elementary step CH₃CH(CH₃)NCHCH₃* → CH₃CH(CH₃)NCCH₃* + H* at the Ni/Si-terminated (111) surface of NiSi / rev-vdW-DF2 (remark: not checked against measurements) / reaction energy (each species adsorbed separately): -0.08 eV
decomposition of surface-bound SiH₃ to surface-bound SiH₂ and hydrogen adatom on Mo(111) / RPBE//rev-vdW-DF2 (remark: not checked against measurements) / reaction energy (each species adsorbed separately): -0.22 eV
amorphous SiO2 with 4.1 OH per nm², reaction W(CO)6 → W(CO)5* + CO at a full inhibitor layer of (dimethylamino)trimethylsilane (bound by SiMe3(NMe2) + H* → SiC3H9* + C2H7N; 2.8 per nm²), 1.45 nm² cell / r2SCAN+rVV10 (remark: not checked against measurements; one patch of a glass that a learned potential made; the slab has a lower form) / reaction energy (from the separated reactants to the adsorbed products): 1.21 eV / reaction energy (from the separated reactants to the separated products): 1.31 eV
clean ruthenium (0001) surface, reaction RuO4 → RuO3* + O* at a full inhibitor layer of N,N-dimethylaniline (bound by PhNMe2 → C8H10N* + ½ H2; 1.9 per nm²), in-plane cell area 1.57 nm² / r2SCAN+rVV10 (remark: not checked against measurements; other bonds change too; the inhibitors move aside, over an unknown barrier) / reaction energy (from the separated reactants to the adsorbed products): -4.08 eV
(2×1) Si(100) with one fluorine atom chemisorbed on each atom of the surface dimers, etch step (*Si)2(*SiF)SiF + HF(g) → (*Si)2SiF2 + *SiHF (HF breaking the Si-Si dimer bond; doped with As; As in place of a subsurface Si, two bonds from the site), A_cell = 1.18 nm² / r2SCAN+rVV10 (remark: not checked against measurements; a state is metallic, and so sensitive to the k-mesh; for very heavy doping, and the dopant's effect is uncertain by about 0.1 eV) / reaction energy (from the separated reactants to the product): -1.57 eV
reaction OH* → H* + O* on Si-terminated tetragonal MoSi2(112) precovered with 12.1 O per nm², slab cell with a surface area of 1.24 nm² / rev-vdW-DF2 (remark: not checked against measurements; the surface itself rearranges; the layer rearranges into a higher form than its reference, and a lower one may exist; the layer has a lower arrangement that the search missed; may include a further rebuilding of the surface) / reaction energy (each species adsorbed separately): 0.71 eV
the reaction CH3N(CH)CH2* → CH3N(CH)CH* + H* on Ir(111) / rev-vdW-DF2 (remark: not checked against measurements) / reaction energy (each species adsorbed separately): -0.15 eV
the reaction WCl3* → WCl2* + Cl* on Si-terminated tetragonal WSi2(112) / r2SCAN+rVV10//rev-vdW-DF2 (remark: this method puts whole depositions too far uphill) / reaction energy (each species adsorbed separately): -0.47 eV
clean α-Al₂O₃(0001) surface, etch step SF4(g) → F (on 1 Al) + SF3 (near the surface, with no covalent bond to it), where the SF3 is held as a cation (SF4 breaking its S-F bond), A_cell = 1.37 nm² / RPBE//r2SCAN+rVV10 (remark: not checked against measurements) / reaction energy (from the separated reactants to the product): -0.93 eV
Cu(111) with a terrace I coverage of 1.1 nm⁻², etch step *CuI + *I → CuI2(g) (the Cu is an adatom, and takes I from the terrace), 0.88 nm² slab cell / r2SCAN+rVV10 (remark: not checked against measurements) / reaction energy (to the adsorbed products, before desorption): -0.17 eV
CH₃CH₂CH₂CH₂* ⟶ CH₃CH₂CH₂CH* + H* at the Al-terminated (110) facet of γ-phase TiAl / r2SCAN+rVV10//rev-vdW-DF2 (remark: not checked against measurements; the slab's lower magnetic state isn't used) / reaction energy (each species adsorbed separately): -0.67 eV
amorphous SiOₓ with x = 1.75 (modelled as Si40O70), reaction Si-Si + HF → Si-F + H-Si of one molecule with one Si-Si bond, mean over 3 typical bonds / PBE0-D3(BJ) on r2SCAN+rVV10 geometries (remark: the same calculation in r2SCAN+rVV10 missed its lab check on reaction energies; the glass is a bond-switching model; many such bonds gave no path) / reaction energy (from the free gas and the empty glass, negative if favourable): -0.68 eV
bare TiN(100), reaction Mo(NtBu)2(NMe2)2 → C12H29MoN4* + H* (by C-H scission, with the H going to the surface's N; Mo(NtBu)2(NMe2)2 = bis(tert-butylimido)bis(dimethylamido)molybdenum), 1.78 nm² cell / optB88-vdW//r2SCAN+rVV10 (remark: not checked against measurements; other bonds change too; the product is barely a minimum) / reaction energy (from the separated reactants to the adsorbed products): -2.03 eV
Si₀.₅Ge₀.₅(100) 2×1 with a single F bonded to each dimer atom, etch step (*Ge)(*Si)SiF2 → the surface without it + SiF2(g) (SiF2 leaving; once the site has reacted with 1 F2), starting site geometry: one Si bound to F (1.59 Å), F (1.59 Å), Si (2.34 Å) and Ge (2.38 Å), cell area: 1.22 nm² / RPBE//r2SCAN+rVV10 (remark: r2SCAN+rVV10 missed its lab check on desorption; one random arrangement of the alloy) / reaction energy (to the separated products): 1.84 eV
CHCHCHC* → CHCHC* + CH* on Al-terminated RuAl(100) / rev-vdW-DF2 (remark: not checked against measurements) / reaction energy (each species adsorbed separately): 0.57 eV
H–O bond cleavage in adsorbed OH, leaving H* and O*, on NbSi₂(10-12) with Si termination / RPBE//rev-vdW-DF2 (remark: not checked against measurements; the surface itself rearranges) / reaction energy (each species adsorbed separately): -0.47 eV
MoON* dissociation to MoO* and N* on β-Mo₂N(001) (Mo/N termination) / RPBE//rev-vdW-DF2 (remark: this method puts whole depositions too far uphill) / reaction energy (each species adsorbed separately): 0.35 eV
amorphous Si3N4 with 4.3 NH2 and 4.3 NH per nm², etch step (*N)2SiF2 + HF(g) → (*N)SiF3 + *NH (HF breaking the Si-N back bond, with a neighbouring group of the surface as the proton's relay; once the site has reacted with 1 HF; the site also has a dative bond to *NH), at the Si that starts bonded to F at 1.64, F at 1.68, N at 1.86, N at 1.96 and N at 1.97 Å, whose 1.86 Å bond breaks, 1.16 nm² cell / r2SCAN+rVV10 (remark: not checked against measurements; its edge-sharing tetrahedra may be unusually reactive; one patch of a glass that a learned potential made; one site of one small amorphous model; other bonds change too; the surface is metastable, as it has a lower form) / reaction energy (from the separated reactants to the product): -4.03 eV
the reaction Al(iPr-amd)I2* → Al(iPr-amd)I* + I* on Al-terminated θ-CuAl2(001), iPr-amd: N,N'-diisopropylacetamidinate / rev-vdW-DF2 (remark: this method puts whole depositions too far uphill) / reaction energy (each species adsorbed separately): -0.33 eV
surface reaction Ta((CH₃)₃CNH)(NH₂)(ads) → Ta(NH₂)(ads) + (CH₃)₃CNH(ads) on N-terminated ε-TaN(10-11) / r2SCAN+rVV10//rev-vdW-DF2 (remark: this method puts whole depositions too far uphill) / reaction energy (each species adsorbed separately): 0.02 eV
am-HfO₂ with 6.7 F per nm² of surface, ligand transfer F* + In(CH3)3 → CH3* + InF(CH3)2, which hands CH3 to a top Hf atom (originally bonded to 5 F and 1 O), 1.19 nm² slab cell / HSE06-D3(BJ)//r2SCAN+rVV10 (remark: not checked against measurements; one patch of a glass that a learned potential made; the ligand ends on another atom; the surface is metastable, as it has a lower form) / reaction energy (from the separated reactants to the separated products): 1.24 eV / desorption energy of the gaseous product: 1.72 eV
the reaction Rh(hfac)(CO)* → Rh(hfac)* + CO* on Rh(211), hfac: hexafluoroacetylacetonate / r2SCAN+rVV10//rev-vdW-DF2 (remark: this method puts whole depositions too far uphill; the slab's lower magnetic state isn't used) / reaction energy (each species adsorbed separately): -0.20 eV
CHOH* → CH* + OH* on Si-terminated TaSi₂(10-12) / RPBE//rev-vdW-DF2 (remark: not checked against measurements; the surface itself rearranges) / reaction energy (each species adsorbed separately): -1.80 eV
SiHN(CH₃)₂* → N(CH₃)₂* + SiH* on Ni-terminated δ-Ni₂Si(100) (b < a < c) / RPBE//rev-vdW-DF2 (remark: not checked against measurements) / reaction energy (each species adsorbed separately): 0.52 eV